First-principles data

r2SCAN-L run on Fr4Pd2SbAs (Amm2, No. 38) (remark: doubtful: it includes the strain energy of another functional's geometry) finished: energy of mixing ΔE_mix (reference states: Fr2PdAs and Fr2PdSb, both in space group Amm2) = 15.43 meV atom⁻¹